DFT results

We ran PET-OMat-S (machine-learned potential) on MgZnPb (space group P6_3/mmc) and found that its lowest optical-branch frequency at the BZ center (negative for an imaginary mode) is 22.43 1/cm.